Simulation summary

Bi1 Ca1 O6 P1 (P312) / HSE06 / computed E_g: 3.14 eV
C1 Ge2 Si2 Zr1 (Imm2), under biaxial strain of -3% in the (100) plane / v2-sregTM / computed E_g: 0.00 eV
CaTi2O5 (Pmmn) / GW (G₀W₀@HSE06) / computed E_g: 5.89 eV
K6OTe2 (P-3m1) / GW (G₀W₀@PBEsol) / computed E_g: 2.69 eV